How well do first-principles methods describe CuF2·2H2O (C2/m)?

Néel temperature: calculated: r2SCAN+U+rVV10 15 K | expt.: 11 K (NMR and specific heat)
Curie-Weiss temperature: calculated: r2SCAN+U+rVV10 -27 K | expt.: -37 K
Formation energy: calculated: r2SCAN+U+rVV10 -1.375 eV/atom; r2SCAN+rVV10 -1.355 eV/atom | expt.: -274.5 kcal/mol for CuF2(H2O)2, or -1.323 eV/atom (formation enthalpy, 298 K); -1148 kJ/mol for CuF2(H2O)2, or -1.322 eV/atom (formation enthalpy, 298 K); -1169 kJ/mol for CuF2(H2O)2, or -1.346 eV/atom (formation enthalpy, monoclinic)
Density: calculated: r2SCAN+U+rVV10 3.17 g/cm³; r2SCAN+rVV10 3.15 g/cm³ | expt.: 2.9 g/cm³; 2.93 g/cm³ (298 K, direct density measurement); 2.958 g/cm³ (298 K, calculated from lattice constants)